Within r2SCAN, TaV3C2 (Imma, no. 74) is found to have a states at the Fermi level per eV per atom of its element (Ta 5d) of 0.48, a states at the Fermi level per eV per atom of its element (V 3d) of 1.05 and a states at the Fermi level per eV per atom of its element (C 2p) of 0.066.
MgAu2In (Pm, no. 6) was studied in r2SCAN, where its states at the Fermi level per eV per atom of its element (Au 5d) equals 0.065, its states at the Fermi level per eV per atom of its element (In 5s) equals 0.14 and its states at the Fermi level per eV per atom of its element (In 5p) equals 0.38.
Within r²SCAN+U, NaGa2UI8 (P2/m) is found to have a states at the Fermi level per eV per atom of its element (Ga 4s) of 0.92, a states at the Fermi level per eV per atom of its element (Ga 4p) of 0.062, a states at the Fermi level per eV per atom of its element (U 6d) of 0.14, a states at the Fermi level per eV per atom of its element (U 5f) of 0.64 and a states at the Fermi level per eV per atom of its element (I 5p) of 0.39.
Within r2SCAN, La2Ir2AsPO2 (P4mm) is found to have a states at the Fermi level per eV per atom of its element (La 5d) of 0.16, a states at the Fermi level per eV per atom of its element (La 4f) of 0.072, a states at the Fermi level per eV per atom of its element (Ir 5d) of 0.33, a states at the Fermi level per eV per atom of its element (As 4s) of 0.010, a states at the Fermi level per eV per atom of its element (As 4p) of 0.39 and a states at the Fermi level per eV per atom of its element (P 3p) of 0.27.
Pd6InSb2 (P-62m, no. 189) was studied in r2SCAN, where its states at the Fermi level per eV per atom of its element (Pd 4d) equals 0.12, its states at the Fermi level per eV per atom of its element (In 5s) equals 0.033, its states at the Fermi level per eV per atom of its element (In 5p) equals 0.14, its states at the Fermi level per eV per atom of its element (Sb 5s) equals 0.062 and its states at the Fermi level per eV per atom of its element (Sb 5p) equals 0.24.
Within r2SCAN, VRh3 (Pmmn) is found to have a states at the Fermi level per eV per atom of its element (V 3d) of 0.84 and a states at the Fermi level per eV per atom of its element (Rh 4d) of 0.75.
L21 Pd2MnSb was studied in r2SCAN, where its states at the Fermi level per eV per atom of its element (Pd 4d) equals 0.21, its states at the Fermi level per eV per atom of its element (Mn 3d) equals 0.21, its states at the Fermi level per eV per atom of its element (Sb 5s) equals 0.058 and its states at the Fermi level per eV per atom of its element (Sb 5p) equals 0.44.
Within r²SCAN+rVV10, La5Te7 (C2/m, no. 12) is found to have a states at the Fermi level per eV per atom of its element (La 5d) of 0.32, a states at the Fermi level per eV per atom of its element (La 4f) of 0.055, a states at the Fermi level per eV per atom of its element (Te 5s) of 0.001 and a states at the Fermi level per eV per atom of its element (Te 5p) of 0.020.
Within r2SCAN, YCuSn3 (Pbcm, no. 57) is found to have a states at the Fermi level per eV per atom of its element (Y 4d) of 0.65, a states at the Fermi level per eV per atom of its element (Cu 3d) of 0.12, a states at the Fermi level per eV per atom of its element (Sn 5s) of 0.048 and a states at the Fermi level per eV per atom of its element (Sn 5p) of 0.40.
Within r2SCAN, Pd8AgZn2 (C2/m, no. 12) is found to have a states at the Fermi level per eV per atom of its element (Pd 4d) of 0.70, a states at the Fermi level per eV per atom of its element (Ag 4d) of 0.089 and a states at the Fermi level per eV per atom of its element (Zn 3d) of 0.006.
La4RuIr (C2/c, no. 15) was studied in r2SCAN, where its states at the Fermi level per eV per atom of its element (La 5d) equals 0.83, its states at the Fermi level per eV per atom of its element (La 4f) equals 0.077, its states at the Fermi level per eV per atom of its element (Ru 4d) equals 0.25 and its states at the Fermi level per eV per atom of its element (Ir 5d) equals 0.14.
Within r2SCAN, Ni3Pd2Pt6 (P-1, no. 2) is found to have a states at the Fermi level per eV per atom of its element (Ni 3d) of 0.89, a states at the Fermi level per eV per atom of its element (Pd 4d) of 0.71 and a states at the Fermi level per eV per atom of its element (Pt 5d) of 0.80.
Within r2SCAN, BaSr2Ag2 (P21/m, no. 11) is found to have a states at the Fermi level per eV per atom of its element (Ba 5d) of 0.89, a states at the Fermi level per eV per atom of its element (Sr 4d) of 0.75 and a states at the Fermi level per eV per atom of its element (Ag 4d) of 0.022.
Mn5Si (Amm2) was studied in r2SCAN, where its states at the Fermi level per eV per atom of its element (Mn 3d) equals 0.47 and its states at the Fermi level per eV per atom of its element (Si 3p) equals 0.25.
Within r2SCAN, Sr2Ag7 (R-3m, no. 166) is found to have a states at the Fermi level per eV per atom of its element (Sr 4d) of 0.78 and a states at the Fermi level per eV per atom of its element (Ag 4d) of 0.061.
Zr2CoAu (P4/mmm, no. 123) was studied in r2SCAN, where its states at the Fermi level per eV per atom of its element (Zr 4d) equals 1.17, its states at the Fermi level per eV per atom of its element (Co 3d) equals 0.27 and its states at the Fermi level per eV per atom of its element (Au 5d) equals 0.15.
Li4Au2CdAl (P-4m2) was studied in r2SCAN, where its states at the Fermi level per eV per atom of its element (Au 5d) equals 0.073, its states at the Fermi level per eV per atom of its element (Cd 4d) equals 0.005 and its states at the Fermi level per eV per atom of its element (Al 3p) equals 0.73.
Within r2SCAN, Nb5NiRu6 (Immm) is found to have a states at the Fermi level per eV per atom of its element (Nb 4d) of 0.69, a states at the Fermi level per eV per atom of its element (Ni 3d) of 0.60 and a states at the Fermi level per eV per atom of its element (Ru 4d) of 0.55.
Ca2Ir2Al (C2/c) was studied in r2SCAN, where its states at the Fermi level per eV per atom of its element (Ca 3d) equals 0.17, its states at the Fermi level per eV per atom of its element (Ir 5d) equals 0.55 and its states at the Fermi level per eV per atom of its element (Al 3p) equals 0.40.
Mg4Pd2Sn3 (C2/m, no. 12) was studied in r2SCAN, where its states at the Fermi level per eV per atom of its element (Pd 4d) equals 0.19, its states at the Fermi level per eV per atom of its element (Sn 5s) equals 0.10 and its states at the Fermi level per eV per atom of its element (Sn 5p) equals 0.47.
Ce3Pm4YN8 (R-3m) was studied in r2SCAN, where its states at the Fermi level per eV per atom of its element (Ce 5d) equals 0.20, its states at the Fermi level per eV per atom of its element (Ce 4f) equals 1.58, its states at the Fermi level per eV per atom of its element (Pm 5d) equals 0.29, its states at the Fermi level per eV per atom of its element (Y 4d) equals 0.15 and its states at the Fermi level per eV per atom of its element (N 2p) equals 0.039.
Within r2SCAN, Sr2Rh4InGa3 (P-4m2) is found to have a states at the Fermi level per eV per atom of its element (Sr 4d) of 0.25, a states at the Fermi level per eV per atom of its element (Rh 4d) of 0.39, a states at the Fermi level per eV per atom of its element (In 5s) of 0.078, a states at the Fermi level per eV per atom of its element (In 5p) of 0.34, a states at the Fermi level per eV per atom of its element (Ga 4s) of 0.057 and a states at the Fermi level per eV per atom of its element (Ga 4p) of 0.37.
Within r2SCAN, Y2Co5Ga2 (R-3m, no. 166) is found to have a states at the Fermi level per eV per atom of its element (Y 4d) of 0.39, a states at the Fermi level per eV per atom of its element (Co 3d) of 0.71, a states at the Fermi level per eV per atom of its element (Ga 4s) of 0.032 and a states at the Fermi level per eV per atom of its element (Ga 4p) of 0.22.
Ti2Fe3Ge2 (R3m) was studied in r2SCAN, where its states at the Fermi level per eV per atom of its element (Ti 3d) equals 0.12, its states at the Fermi level per eV per atom of its element (Fe 3d) equals 0.38, its states at the Fermi level per eV per atom of its element (Ge 4s) equals 0.007 and its states at the Fermi level per eV per atom of its element (Ge 4p) equals 0.038.